Computed values

crystal	space group	system	functional	remark	ionization energy [eV]
MgInBr3	#62	(010) slab, t_film = 7.8 Å	PBEsol	-	6.02
Mg5STe4	#119	(100) slab, t_film = 6.7 Å	PBEsol	doubtful: the cells may differ in a second way, such as a distortion that only some of them made, so their differences needn't come from the stated change	5.53
CsAlCl4	#62	(100) slab, t_film = 17.5 Å	r2SCAN+rVV10	-	7.17
SrSeO3	#62	(100) slab, t_film = 18.7 Å	r2SCAN	-	5.78
CaAl2Se4	-	(100) film, about 7 Å thick (on the ordered crystal's own axes)	HSE06	-	6.85
KGdTe4	#125	(100) slab, t_film = 13.5 Å	PBEsol	-	4.60
NaSnF2Cl	P21/m	(010) surface, 9.9 Å film	r2SCAN	-	5.92
BaCaCdAsBi	#36	(100) slab, t_film = 6.8 Å	r2SCAN	-	3.87